Simulation summary

rhombohedral KLaSSe(112̄0) surface [R3m], 10.8 Å thick
functional: PBEsol
conduction band minimum below the vacuum level: 2.33 eV

rhombohedral GeP [R3̄m], ultrathin sheet, 2 monolayers
functional: r2SCAN+D3(BJ)
conduction band minimum below the vacuum level: 4.63 eV

tetragonal AgI₄Li₂Na(100) surface [I4̄2m], 9.9 Å thick
functional: LDA
conduction band minimum below the vacuum level: 3.35 eV

tetragonal AuC₂Cs(110) surface [P4/mmm], 16.7 Å thick
functional: PBEsol
conduction band minimum below the vacuum level: 2.96 eV

monoclinic AlGa₂P₃(010) surface [Cc], 17.3 Å thick
functional: vdW-DF-cx
conduction band minimum below the vacuum level: 4.38 eV

Al3PAs2 [C2], (100) surface, 17.8 Å film
functional: HISS
conduction band minimum below the vacuum level: 4.26 eV

GaAl2AsSb2 [Cm], (010) surface, 4.2 Å film
functional: PBEsol
conduction band minimum below the vacuum level: 3.79 eV

monoclinic As₃BGa₃N(010) surface [Cm], 7.3 Å thick
functional: r2SCAN+rVV10
conduction band minimum below the vacuum level: 3.98 eV

orthorhombic HC₂N₃(110) surface [Cmc2₁], 11.6 Å thick
functional: PBEsol
conduction band minimum below the vacuum level: 3.60 eV

orthorhombic ClO₃PbV(001) surface [Pnma], 10.7 Å thick
functional: r2SCAN
conduction band minimum below the vacuum level: 5.45 eV

trigonal CaP₂Zn₂(101̄1) surface [P3̄m1], 6.1 Å thick
functional: r2SCAN
conduction band minimum below the vacuum level: 3.82 eV

InGaAl2P4 [I-42m], (100) surface, 11.1 Å film
functional: HSE12
conduction band minimum below the vacuum level: 3.84 eV

Ca₂I₆Mn, point defect Br(I) in a sheet, 1 out of 24
functional: HSEsol
conduction band minimum below the vacuum level: 2.88 eV

Cs2GeBr6 [Fm-3m], (110) surface, 7.5 Å film
functional: HSE03
conduction band minimum below the vacuum level: 4.75 eV

trigonal BeSeTe₂Zn₂(112̄0) surface [P3m1], 4.1 Å thick
functional: PBEsol
conduction band minimum below the vacuum level: 2.93 eV

tetragonal Al₅P₂Sb₃(100) surface [I4̄m2], 8.3 Å thick
functional: PBEsol
conduction band minimum below the vacuum level: 4.32 eV

orthorhombic S₃SeZr₂ [Pmn2₁], ultrathin sheet, 1 layer thick
functional: r2SCAN+D3(BJ)
conduction band minimum below the vacuum level: 5.26 eV

rhombohedral NiO₂ [R3̄m], ultrathin sheet, 3 monolayers
functional: LAK
conduction band minimum below the vacuum level: 7.06 eV

Sc2Se3 [P21/m], (100) surface, 13.0 Å film
functional: HISS
conduction band minimum below the vacuum level: 5.34 eV

fluorite CaF₂(311) surface, 11.5 Å thick
functional: PBEsol
conduction band minimum below the vacuum level: 1.45 eV

hexagonal Ca₃STe₂(101̄0) surface [P6₃/mmc], 7.3 Å thick
functional: sX-LDA
remark: doubtful: the cells may differ in a second way, such as a distortion that only some of them made, so their differences needn't come from the stated change
conduction band minimum below the vacuum level: 3.50 eV

Ca3N2 [P-3m1], (10-11) surface, 14.8 Å film
functional: r2SCAN+D3(BJ)
conduction band minimum below the vacuum level: 1.34 eV

monoclinic S₄Sb₆Te₅ [C2/m], ultrathin sheet, 2 monolayers
functional: MS-B86bl
conduction band minimum below the vacuum level: 4.56 eV

orthorhombic Mg₃O₄Zn(100) surface [Imm2], 5.2 Å thick
functional: mBEEF
conduction band minimum below the vacuum level: 2.69 eV